Simulation summary

r²SCAN on r²SCAN+rVV10 geometries gives antimony-doped 2H-MoS2 (P63/mmc) at a doping level of 7.7×10²⁰ atoms/cm³ (2.08% S-site substitution) (bulk layered crystal, periodic array of neutral dopants, at the undoped r2SCAN+rVV10 lattice, no spin-orbit coupling) (remark: not checked against measurements) a Fermi level below the valence band edge (undoped host with as many holes in rigid bands) of 0.382 eV and a density of states at the Fermi level (undoped host with as many holes in rigid bands) of 3.4e+21 per eV per cm³.

LAK on r²SCAN geometries predicts that Cd-substituted InAlP2 (P-4m2, 3.12% of In atoms replaced, dopant density 3.4×10²⁰ cm⁻³) (ordered alloy, periodic array of neutral dopants, at the undoped r2SCAN lattice, no spin-orbit coupling) (remark: not checked against measurements) has a Fermi level below the valence band edge (undoped host with as many holes in rigid bands) of 0.142 eV and a density of states at the Fermi level (undoped host with as many holes in rigid bands) of 4.5e+21 per eV per cm³.

TASK on r²SCAN+rVV10 geometries predicts that tantalum-doped 2H-MoTe2 (P63/mmc) at a doping level of 2.6×10²⁰ atoms/cm³ (2% Mo-site substitution) (bulk layered crystal, periodic array of neutral dopants, at the undoped r2SCAN+rVV10 lattice, no spin-orbit coupling) (remark: not checked against measurements; the sampled k-points may miss some valleys) has a Fermi level below the valence band edge of 0.074 eV and a Fermi level below the conduction band edge of 1.138 eV.

r²SCAN gives bulk BAs (F-43m) in which Cd substitutes for 6.25% of the B (N_Cd = 2.3×10²¹ cm⁻³) (periodic array of neutral dopants, at the undoped r2SCAN lattice, no spin-orbit coupling) (remark: not checked against measurements) a Fermi level below the valence band edge (undoped host with as many holes in rigid bands) of 0.596 eV and a density of states at the Fermi level (undoped host with as many holes in rigid bands) of 6.4e+21 per eV per cm³.

TASK on r²SCAN geometries gives GaSb (F-43m) with Ge replacing 1.56% of the Sb atoms (2.7×10²⁰ cm⁻³) (periodic array of neutral dopants, at the undoped r2SCAN+rVV10 lattice, no spin-orbit coupling) (remark: not checked against measurements) a Fermi level below the valence band edge (undoped host with as many holes in jellium) of 0.175 eV.

TASK on r²SCAN geometries gives SiGe (F-43m) with Tl on 1.56% of the Si sites (3.7×10²⁰ cm⁻³) (ordered alloy, periodic array of neutral dopants, at the undoped r2SCAN lattice, no spin-orbit coupling) (remark: not checked against measurements) a Fermi level below the valence band edge of 0.195 eV and a Fermi level below the conduction band edge of 1.168 eV.

r²SCAN predicts that GaSb (F-43m) with Zn replacing 1.56% of the Ga atoms (2.7×10²⁰ cm⁻³) (periodic array of neutral dopants, at the undoped r2SCAN+rVV10 lattice, no spin-orbit coupling) (remark: not checked against measurements) has a Fermi level below the valence band edge (undoped host with as many holes in rigid bands) of 0.163 eV and a density of states at the Fermi level (undoped host with as many holes in rigid bands) of 2.6e+21 per eV per cm³.

r²SCAN gives InSb (F-43m) with C replacing 1.56% of the Sb atoms (2.3×10²⁰ cm⁻³) (periodic array of neutral dopants, at the undoped r2SCAN+rVV10 lattice, no spin-orbit coupling) (remark: not checked against measurements) a Fermi level below the valence band edge (undoped host with as many holes in jellium) of 0.127 eV.

LAK on r²SCAN geometries predicts that bulk GaP (F-43m) in which Si substitutes for 6.25% of the P (N_Si = 1.5×10²¹ cm⁻³) (periodic array of neutral dopants, at the undoped r2SCAN lattice, no spin-orbit coupling) (remark: not checked against measurements) has a Fermi level below the valence band edge (undoped host with as many holes in jellium) of 0.321 eV.

HSE06 on r²SCAN geometries gives Ge (Fd-3m) with Be on 3.12% of the Ge sites (1.4×10²¹ cm⁻³) (periodic array of neutral dopants, at the undoped r2SCAN lattice, no spin-orbit coupling, conduction band edge taken at L) (remark: not checked against measurements) a Fermi level below the valence band edge of 0.746 eV and a Fermi level below the conduction band edge of 1.380 eV.

LAK on r²SCAN geometries gives InAs (F-43m) with Mn replacing 3.12% of the In atoms (5.6×10²⁰ cm⁻³) (periodic array of neutral dopants, at the undoped r2SCAN+rVV10 lattice, no spin-orbit coupling) (remark: not checked against measurements) a Fermi level below the valence band edge of 0.106 eV and a Fermi level below the conduction band edge of 0.717 eV.

LAK on r²SCAN geometries gives bulk BAs (F-43m) in which Mg substitutes for 6.25% of the B (N_Mg = 2.3×10²¹ cm⁻³) (periodic array of neutral dopants, at the undoped r2SCAN lattice, no spin-orbit coupling) (remark: not checked against measurements) a Fermi level below the valence band edge (undoped host with as many holes in rigid bands) of 0.590 eV and a density of states at the Fermi level (undoped host with as many holes in rigid bands) of 6.5e+21 per eV per cm³.